Computed values

PBEsol gives a pseudomorphic Os film on Al(110) (remark: the same calculation in r2SCAN+rVV10 missed its lab check on wetting; the first layer mixes with or tears the substrate; includes a change of the substrate itself) an energy per atom to add ML 1, referenced to strain-free bulk metal (negative if wetting) of -0.04 eV, an areal energy cost of depositing the first monolayer from the bulk metal (negative if favorable) of -0.06 J m⁻² and an average energy per atom to desorb the whole first monolayer as free atoms of 9.50 eV.
scalar-relativistic r2SCAN predicts that a free pair of neutral tin and platinum atoms (head-on approach along the lowest potential curve found, at the stated c.m. energy) (remark: not checked against measurements) has a r$_{min}$(E = 1000 eV) of 0.757 Å and a r$_{min}$(E = 3000 eV) of 0.558 Å.
binary-encounter-Bethe (BEB) theory on Hartree-Fock orbitals with an ωB97M-V threshold predicts that gaseous MoCl (name: molybdenum monochloride) (remark: not checked against measurements; Hartree-Fock's electronic state may differ from DFT's) has a ⟨σ$_{ion}$ v⟩ for Maxwellian electrons at kT_e = 2 eV of 5.3e-16 m³/s, a ⟨σ$_{ion}$ v⟩ for Maxwellian electrons at kT_e = 3 eV of 3.5e-15 m³/s, a ⟨σ$_{ion}$ v⟩ for Maxwellian electrons at kT_e = 5 eV of 1.9e-14 m³/s and a ⟨σ$_{ion}$ v⟩ for Maxwellian electrons at kT_e = 10 eV of 8e-14 m³/s.
transition-state theory on rev-vdW-DF2//r2SCAN+rVV10 predicts that the reaction N-H* + RuCp2 → N-Ru(C5H5)* + CpH (RuCp2 = bis(cyclopentadienyl)ruthenium) at a full inhibitor layer of acetic acid (bound by AcOH + NH2* → C2H3O2* + NH3; 4.3 per nm²), less one molecule per cell, on amorphous Si$_3$N$_4$ with 4.3×10¹⁴ cm⁻² NH$_2$ and 4.3×10¹⁴ cm⁻² NH (10 Pa gas pressure, 1.16 nm² cell) (remark: not checked against measurements; its edge-sharing tetrahedra may be unusually reactive; one patch of a glass that a learned potential made; the slab has a lower form; with estimated vibrations) has an Arrhenius activation energy for reaction from the adsorbed state (250 °C) of 3.22 eV, a log10(k/s⁻¹) from the adsorbed state at 250 °C of -19.3, a log10 k$_r$ (reverse reaction, k$_r$ in s⁻¹) at 250 °C of 7.0 and a log10 of the reactive sticking probability at 250 °C of -30.1.
transition-state theory on r2SCAN+rVV10 gives the reaction Hf(NMe2)4 → C8H23HfN4* + H* (by C-H scission; Hf(NMe2)4 = tetrakis(dimethylamido)hafnium) on NiAl(110) (clean surface) (10 Pa gas pressure, 0.92 nm² cell) (remark: this method missed its lab check on sticking probabilities; assumes that the H is carried off; crowded by its periodic images; with estimated vibrations) a base-10 logarithm of the per-site net rate in s⁻¹ at 150 °C, assuming no competing reactions of 3.5, a base-10 logarithm of the per-site net rate in s⁻¹ at 250 °C, assuming no competing reactions of 4.1, a base-10 logarithm of the per-site net rate in s⁻¹ at 350 °C, assuming no competing reactions of 4.0 and a base-10 logarithm of the per-site net rate in s⁻¹ at 450 °C, assuming no competing reactions of 3.8.
ωB97M-V without VV10//ωB97X-D3(BJ) gives gaseous ScCl2(OEt) (name: dichloro(ethoxo)scandium) a dipole moment of 3.59 D.
ωB97M-V//ωB97X-D3(BJ) gives the gas-phase dissociative ionization e⁻ + TaPhF4 → TaPhF3⁺ + F + 2 e⁻ (remark: not checked against measurements) a thermodynamic energy threshold E$_{thr}$ at 0 K of 12.71 eV.
ωB97M-V//ωB97X-D3(BJ) gives the gas-phase dissociation AsH2(vinyl) → AsH(vinyl) + H (remark: not checked against measurements) a bond dissociation energy at 0 K of 2.94 eV.
r2SCAN on r2SCAN+rVV10 geometries predicts that an O atom (bonded to 2 Si of the surface) of reacted N2O (split into N2 (with no bond to the surface) and O (on Si)) on Si(100)-(2×1):H,OH with one of each on every dimer and all OH along the same edge of the row (at a coverage of 0.85/nm²) (remark: other products may be lower) has a ground-state q$_{Bader}$(O) of -1.63 e, a QTAIM charge of O in the presence of the core hole, including the hole's charge of -0.95 e and a gain in QTAIM electron population of the adsorbate due to the core hole (exaggerates the charge transfer) of 0.31.
HISS gives the H interstitial near the interface between HfO$_2$/SiO$_2$ and Si$_{0.75}$Ge$_{0.25}$(001) strained to Si (bottom (001) Si$_{0.75}$Ge$_{0.25}$/SiO$_2$ interface #4, site 0.4 Å into Si$_{0.75}$Ge$_{0.25}$, 2-fold coordinated to Si at q = +1, 1-fold to Si at q = -1) (remark: one site in one model; the same calculation in HSE06 missed its lab check) an effective correlation energy U_eff at charge state 0 of -0.51 eV.
transition-state theory on rev-vdW-DF2//r2SCAN+rVV10 predicts that the reaction O-[C6H11]* + MoCl5 → O-MoCl4* + [C6H11]Cl at a full inhibitor layer of 3-hexyne (bound by hexyne + H* → C6H11*; 2.5 per nm²) on non-crystalline HfO$_2$ with 6.7 surface OH groups per square nanometer (10 Pa gas pressure, 1.19 nm² cell) (remark: not checked against measurements; an unconfirmed saddle; one patch of a glass that a learned potential made; the adsorbed precursor is ionized, so this holds only at about one per cell; the separated products may be too high; with estimated vibrations) has a base-10 logarithm of the per-site net rate in s⁻¹ at 250 °C, assuming no competing reactions of -7.6, a base-10 logarithm of the per-site net rate in s⁻¹ at 400 °C, assuming no competing reactions of -6.1 and a base-10 logarithm of the per-site net rate in s⁻¹ at 550 °C, assuming no competing reactions of -5.1.
PBEsol + Boltzmann transport with a constant mean free path predicts that tetragonal AlPt$_3$ in No. 127 (relaxed using the r2SCAN functional) (remark: the same calculation in r2SCAN missed its lab check; the mean Hall coefficient's sign depends on the scattering that is assumed) has an ordinary Hall coefficient for B ∥ a and ω$_{cτ}$ ≪ 1 at 295 K (R$_H$ < 0 for electrons) of -2.08 ×10⁻¹⁰ m³/C, an ordinary part of the weak-field Hall coefficient at 295 K for H//c (R$_H$ < 0 if electron-like) of 1.19 ×10⁻¹⁰ m³/C and an ordinary ⟨R$_H$⟩ (295 K, B → 0, orientation average) of -0.985 ×10⁻¹⁰ m³/C.